Calculated properties

Formula, Symmetry, Method, Absorption of a small sphere in water (400 to 700 nm) [μm²/μm³], Absorption of a small sphere in water (700 to 1350 nm) [μm²/μm³]
Sr2Ga2Al, C2/m, DFT-r2SCAN, 21, 6.6
Pd3PtGa, Pnma, DFT-r2SCAN, 17, 4.2
Mg4AuGa, R-3m, DFT-r2SCAN, 19, 3.3
LaAg2, Cmcm, DFT-r2SCAN, 23, 4.8
Mn4Co3Ni, P4/mmm, DFT-r2SCAN, 11, 6.9
Ir2ZrSn, P63/mmc, DFT-r2SCAN, 9.0, 6.9
YAu3Si2, C2/m, DFT-r2SCAN, 17, 5.3
Sr2Pt5Ag5, Pmmm, DFT-r2SCAN, 18, 4.8
Y3Ni2Ga7, Cmmm, DFT-r2SCAN, 19, 4.4
Ba2RhPt, R3m, r2SCAN+rVV10, 18, 5.0
Ca3ScHf2As6, C2/m, DFT-r2SCAN, 18, 5.7
RhCu3, Pm-3m, DFT-r2SCAN, 17, 4.3
Y2RuGaC, P4/mmm, DFT-r2SCAN, 14, 6.4
perovskite-type LuRh3B, -, DFT-r2SCAN, 10, 3.6
Nb2Rh2Pd, C2/m, DFT-r2SCAN, 9.2, 3.8
Al3Te4, R-3m, r2SCAN+rVV10, 5.7, 8.9